DD-PBE0 on HSE06 geometries predicts that a Tc_Ge center in tetragonal GeO2 (charge +1, spin 1, about C2h symmetry, nucleus: Ge with 6 O at 1.85 to 1.91 Å, 2.93 Å from the atom with the most spin, mean of 2 alike) (remark: the ground state is unsure) has a ⁷³Ge quadrupolar coupling constant of 15.6 MHz and a spin density integrated over the atom's Voronoi cell of 0.013 electrons.